crystal  space group  functional  result
HfSn3O8  Cmmm  hybrid DFT (HSE06)  computed smallest valence-to-conduction band separation at the same k-point 3.71 eV; bandgap calculated with spin–orbit coupling (SOC) 3.72 eV
GeSiO4  C2221, No. 20  r2SCANh  computed smallest valence-to-conduction band separation at the same k-point 6.24 eV; ρ 3.17 g/cc; formation energy with respect to competing phases 49 meV/atom
CuBiF8  P-1, No. 2  HSE06+D3  computed smallest valence-to-conduction band separation at the same k-point 3.55 eV; bandgap calculated with spin–orbit coupling (SOC) 3.55 eV; ρ 5.09 g/cc; formation energy with respect to competing phases 12 meV/atom
Ca3Li4Si2N6  C2/m, No. 12  hybrid DFT (HSE06)  computed smallest valence-to-conduction band separation at the same k-point 3.60 eV